First-principles data

Task: estimate the r²SCAN result for ReAlGe in #107.
Answer: average volume per atom 14.2 Å³ per atom